Simulation summary

[DFT-PBEsol] gallium vanadium carbide GaVC₂ (P6₃mc, #186): formation energy = 0.44 eV per atom
[optB88-vdW] C14 SrMg2 (P63/mmc) (remark: doubtful: it includes the strain energy of another functional's geometry): formation energy = -0.13 eV per atom [measured: formation enthalpy = -21.3 kJ/mol, or -0.0737 eV/atom (Laves phase)]